formula  space group  system  functional  remark  result
SiC (silicon carbide)  P6_3mc, No. 186  substitutional In on the Si site at the Si-core vacancy-type Frank partial, 4H polytype, b = 1/4[0001], line direction ⟨11-20⟩, fault plane (0001), lowest-energy core found, one defect every 12.3 Å along the line  HSE06 on r2SCAN geometries  the same calculation in r2SCAN missed its lab check in Si; the clean core has a lower form, which was corrected for  defect–dislocation binding energy at midgap EF, q = 0 at the core and q = -1 in the bulk, positive for attraction 2.16 eV; Eb to the dislocation (q = 0, Eb > 0 attractive) 3.37 eV; Eb to the dislocation (q = -1, Eb > 0 attractive) 1.87 eV
protonolysis reaction RuO(NH2)F3(g) + NH3(g) → RuO(NH2)2F2(g) + HF(g)  -  -  r2SCAN-D4//ωB97X-D3(BJ)  the same calculation in ωB97M-V missed its lab check on activation energies; the saddle lies below the separated products  ΔH‡(298 K) relative to separated reactants on the singlet surface -32.6 kJ mol⁻¹
product complex of the gas-phase abstraction Ru(MeCp)2 + O → Ru(cyclo[C(CH2)CHCHCHCH])(MeCp) + OH  -  multiplicity = 3  ωB97X-D3(BJ)  -  distance between the C and H atoms whose bond is broken in the reaction 3.78 Å; carbon-hydrogen bond order from Mayer analysis for the bond that the reaction breaks 0.00; O–H distance (bond formed in the reaction) 0.97 Å; Mayer bond order of the new O–H bond made by the reaction 0.94
amorphous oxide with a metal composition of In:Ga:Zn = 1:4:1  -  Zn atom (bonded to 4 O at 1.85 to 2.10 Å), no defects, quench #3  HSE06 on r2SCAN geometries  such values missed their lab check; a learned potential made the glass  nuclear quadrupole coupling constant C_Q of ⁶⁷Zn -35.4 MHz
restructured clean m-ZrO2(001) after adsorption of 0.9 HBr molecules per nm²  -  1.07 nm² supercell  HSE06//r2SCAN+rVV10  -  valence band maximum of the slab's upper half relative to vacuum -8.26 eV; E_LUMO − E_vac for the upper half of the slab -2.89 eV
bare Si0.5Ge0.5(100), with buckled dimers (p(2×2))  -  recoil ejection of Si from the surface, kick along the outward normal to the Si atom, which has 3 Si-Ge and 1 Si-Si bonds to the surface and lies 1.55 Å below the highest atom, 1.22 nm² cell at 0 K, one trajectory after a recoil of 9.686 eV  r2SCAN molecular dynamics  -  maximum restoring force on the Si atom 3.80 eV/Å; outward z-displacement of Si at max. force 0.80 Å; angle between the flight direction and the surface normal as the Si comes clear 42 degrees; in-plane kinetic energy of Si on leaving the surface 0.40 eV; E_kin of the slab at the instant the ejected Si clears the surface 0.63 eV; maximum substrate atom displacement at the moment of Si escape 1.02 Å
Ar at the Σ3 (112)[1-10] symmetric tilt grain boundary in bcc Mo  -  one solute atom per 0.73 nm²  r2SCAN  only its sign was checked against measurements  change in ideal work of separation per segregant atom, Rice-Wang thermodynamic model, segregant remaining at its as-fractured site (negative if embrittling) -7.04 eV; change in work of separation per unit area (solute left in its as-cleaved position) -1.55 J m⁻²
gaseous InMe3(PMe3)  -  name: trimethyl(trimethylphosphine)indium  G0W0@ωB97X-D3(BJ)//ωB97X-D3(BJ)  not checked against measurements  electron binding energy of occupied level 14, numbered downward from the highest with degenerate levels taken together 22.5 eV; electron binding energy of occupied level 15, numbered downward from the highest with degenerate levels taken together 23.2 eV; electron binding energy of occupied level 16, numbered downward from the highest with degenerate levels taken together 24.9 eV
TiB2  P6/mmm  In on Ti's site  r2SCAN  not checked against measurements; may not be converged with the cell's size  In impurity formation energy, referenced to bulk In and bulk Ti 6.91 eV
TaC (tantalum monocarbide)  Fm-3m, No. 225  Be_i migration  RPBE on r2SCAN geometries  not checked against measurements  barrier to long-range 3D migration 2.18 eV; dissolution energy of Be at the rate-limiting saddle point (reference: bulk beryllium) 5.67 eV
atomic N adsorbed on Ge(111), with one H on each top Ge atom  -  coverage 0.80 per nm², reacted: NH (with H from the surface, on Ge)  rev-vdW-DF2//r2SCAN+rVV10  not checked against measurements; other products may be lower  adsorption energy with surface reaction, referenced to the gas-phase molecule (exothermic negative) -3.67 eV
fluorite calcium fluoride  -  pair made of a F-site vacancy and a La-on-Ca substitution, charge 0, atom: Ca with 7 F at 2.35 to 2.45 Å, 2.3 Å from the defect  r2SCAN  -  ground-state Bader charge of Ca 1.58 e
a-In-Zn-O (cation ratio In:Zn = 5:1)  -  O atom (bonded to 4 In; 2.91 Å from the defect) at an O vacancy (charge +2; the missing O was bonded to 3 In; nearest metals In at 2.3 Å, In at 2.5 Å, In at 2.8 Å, In at 3.2 Å and In at 3.2 Å)  LAK on r2SCAN geometries  such values missed their lab check; a learned potential made the glass  NQCC C_Q for ¹⁷O 2.68 MHz
trigonal yttrium oxyfluoride  -  Rh-on-Y substitution  r2SCAN with HSE06 band edges  less sure for a partly filled d or f shell; an unsure finite-size correction; the carriers may be the host's own; a charge may not be stable; the host's gap may be too narrow  ε(-3/-4) − Ev 5.96 eV; Ec − ε(-3/-4) 0.68 eV
AlSb (aluminum antimonide)  F-43m, No. 216  Sb PKA, one 24.8 eV recoil event along [-0.08 -1 -0.75] in a 144-atom cell at 0 K, 4-fold coordinated by Al, launched 33° from the vector to a bonded neighbour, initial line of flight passing 0.7 Å from the Sb atom 4.3 Å ahead  PBEsol on r2SCAN geometries  not checked against measurements  excess energy of the relaxed damaged cell over the undamaged cell 3.15 eV
bare Cu(100)  -  band of the rock of CH3 bonded to N (the highest in wavenumber of 4 such; one mode per cell) at the reacting site after the step SiMe3(NMe2) → SiMe3* + NMe2*, 1.0 nm² cell  PBEsol  such values missed their lab check in r2SCAN+rVV10; the product may have lower forms  harmonic normal-mode frequency 1159 cm^-1
scission of surface-bound CHCCHCHCO into surface-bound CHCHCCH and CO on Pt(111)  -  -  rev-vdW-DF2  -  stretched C–C distance of the dissociating bond in the transition state 1.94 Å; imaginary frequency of the transition state (magnitude, rigid slab) 501 cm^-1; net adsorbate charge at the transition state from Bader analysis -0.18 e; ΔE_ZPE‡ for the forward reaction -0.08 eV
argutite (germanium oxide)  -  pair made of an O-site vacancy and a Ga-on-Ge substitution, 0 charge state, S = 1/2, symmetry close to Cs  HSE06  this charge is never the stable one  total spin population on the Ga atoms 0.08 electrons; total spin population on the Ge atoms 0.49 electrons; total spin population on the O atoms 0.43 electrons
a shorted capacitor of wurtzite AlN (0001) between Pt(111) electrodes  -  8 cation planes thick, fcc Pt strained to fit the film, abrupt single-domain model, with 1/3 H added for each outermost cation at its top interface, polarized away from the top interface  PBEsol on r2SCAN+rVV10 geometries  the same calculation in HSE06 missed its lab check; an electrode reconstructed  Φn (P pointing away from the interface) 2.88 eV; Schottky barrier for electrons ΦBn (P toward the contact) 2.96 eV; Schottky barrier for holes ΦBp (P away from the contact) 1.35 eV; p-type Schottky barrier with polarisation pointing towards the interface 1.26 eV
W(NtBu)2(NMe2)2 adsorbed on fluorinated rutile SnO2(110), with 4.7 terminal F and 4.7 bridging F per nm²  -  adsorbed as the whole molecule, 0.58 per square nanometre  r2SCAN+rVV10  the gap nearly closes, so it's sensitive to the cell and method  total Bader charge summed over the adsorbate atoms, net of nuclear charge 1.76 e; change in vacuum level on adsorption -3.70 eV; absolute Hirshfeld spin moment of the adsorbate 1.95 μ_B
W_Ga-H complex near the a-SiO2/a-InGaZnO4 interface  -  depth in a-InGaZnO4 = 0.3 Å, relative to interface 1  HSE06  one site in one model; the passivant doesn't stay bonded at the defect; its depth differs with its charge; this method missed its lab check  A_iso(183W) of the atom with the highest spin population, q = +3 -87.4 MHz
AlN (aluminum nitride)  -  pair made of a Ti-on-Al substitution and a C-on-N substitution, charge +1, spin 1/2, about C3v symmetry, nucleus: C with 1 Ti at 1.97 Å and 3 Al at 1.98 Å, part of the defect and with the most spin  HSE06  -  smallest-magnitude principal value of the ¹³C hyperfine tensor -21.7 MHz; A(¹³C) principal value (second largest in magnitude) -21.7 MHz; ¹³C hyperfine tensor eigenvalue with the largest absolute value 149 MHz; core polarisation term of the ¹³C isotropic HFCC -63.7 MHz
Rh (metallic rhodium)  Fm-3m, No. 225  [1-10] step on the (110) surface, vicinal model: unreconstructed (3 3 -1), single-height steps, terrace width = 5.7 Å  RPBE on rescaled PBEsol geometries  such dipoles came out smaller than the few measured ones  step dipole per period along the edge (positive values lower the work function) -0.069 D
initially bare TiN(111), ending in Ti, then modified (N replaced by 3 Cl: 1.1 per nm²)  -  recoil ejection of Cl from the surface, 0.93 nm² slab at 0 K, outermost Cl launched along the outward normal, 3 bonds to substrate Ti  r2SCAN+rVV10 on r2SCAN geometries  not checked against measurements  E_removal (neutral Cl to infinite separation, unrelaxed) 5.19 eV